{"compound": "Al5InTe3Se3", "system": "freestanding sheet", "method": "DFT (PBEsol)", "enthalpy of formation [eV atom⁻¹]": -0.44}
{"compound": "ordered LaMg2.5Cd1.5", "space_group": "C222, no. 21", "method": "DFT (PBEsol)", "enthalpy of formation [eV atom⁻¹]": -0.09}
{"compound": "Sr2HfTiO6", "space_group": "Fm-3m, no. 225", "method": "DFT (PBE)", "enthalpy of formation [eV atom⁻¹]": -3.20}
{"compound": "Mo2CSi", "space_group": "Pmn2_1, no. 31", "method": "DFT (PBEsol)", "enthalpy of formation [eV atom⁻¹]": -0.16}
{"compound": "Sn2Ge6SeS7", "space_group": "Cm, no. 8", "method": "rev-vdW-DF2", "enthalpy of formation [eV atom⁻¹]": -0.42}
{"compound": "TlIn3S4", "space_group": "I-42m, no. 121", "method": "vdW-DF", "enthalpy of formation [eV atom⁻¹]": -0.49}
{"compound": "Ru2CuAl6", "space_group": "C2/m", "method": "WC", "remark": "doubtful: it includes the strain energy of another functional's geometry", "enthalpy of formation [eV atom⁻¹]": -0.47}
{"compound": "Y4O4TeSe", "space_group": "Cmmm, no. 65", "method": "MACE-MPA-0 (machine-learned potential)", "enthalpy of formation [eV atom⁻¹]": -3.09}